Calculated properties

Calculations on MgZn4O5 (Immm) with PBEsol yield an enthalpy of formation of -1.64 eV per atom. With PBEsol, we obtain for AgFGeSe (P4/nmm, #129) an enthalpy of formation of -0.73 eV per atom.